We ran HSE06 hybrid DFT on C on Al's site next to Zn on Al's site in α-Al2O3 (R-3c) (charge +1, spin 1/2, about C1 symmetry, nucleus: Al with 6 O at 1.83 to 1.99 Å, 1.83 Å from the atom with the most spin) (remark: the isotropic part lacks core polarization) and found that its smallest-magnitude principal value of the ²⁷Al hyperfine tensor is -23.1 MHz, its aluminum-27 A-tensor principal value ranked second by magnitude is -26.7 MHz and its principal ²⁷Al hyperfine coupling of largest magnitude is -27.5 MHz.